Simulation summary

1. tetragonal CdHgTe2 in No. 115: GGA-PBE bulk modulus 42 GPa
2. trigonal ZnMg2STe2 in No. 156: HSE06@PBE theoretical band gap 1.29 eV
3. orthorhombic PbCsBr3 in No. 62, (010) slab, 7.0 Å film: PBEsol+D3 surface energy 0.33 J/m2
4. rhombohedral ZnK4AsP in No. 160, aluminum on the zinc site, 1 in 4: GGA-PBEsol (remark: doubtful: the moment doesn't fit the electron count, so bands are partly filled on this k-mesh) net spin moment of the cell 0.750 μB, largest spin moment on one atom 0.030 μB
5. orthorhombic Al2PSb in No. 25, lead on the aluminum site (next to 3 P and 1 Sb), 1 in 12: PBE0 (remark: doubtful) net spin moment of the cell 0.000 μB, largest spin moment on one atom 0.000 μB
6. triclinic ZnCdAsPS6 in No. 1: PBE+D3(BJ) hole mass (harmonic mean over directions) 0.859 m_e, energy of mixing from CdZnP2S6 and CdZnAs2S6 in the C2 structure 3.503 meV/atom
7. orthorhombic Pd3CoSi8 in No. 47: r²SCAN volume 14.9 Å³/atom
8. hexagonal NbTaC2 in No. 187, neutral carbon-site vacancy (next to 2 Nb and 3 Ta), 32-atom cell: SCAN density of states within about 0.4 eV of the Fermi level 0.380 states/eV per atom
9. Li2ClI in R-3m, (11-20) surface, 8.0 Å film: GGA-PBE theoretical band gap 3.95 eV
10. β-V2Mn2O7, (010) slab, 12.8 Å film: LDA largest spin moment on one atom 3.530 μB
11. MgZnSe2 in P3m1, neutral H interstitial, 36-atom cell, from the pure elements: GGA-PBE (remark: doubtful: it includes the strain energy of another functional's geometry) defect formation energy 1.92 eV
12. monoclinic SnCu2S3 in No. 9, (010) slab, 11.4 Å film: GGA-PBEsol surface energy 0.50 J/m2